Crystal & System & Method & Remark & Substitutional energy [eV] \\
\hline
hcp Mg & point defect Li$_{\mathrm{Mg}}$, 1/36 substitution & LDA & doubtful: it includes the strain energy of another functional's geometry & -0.10 \\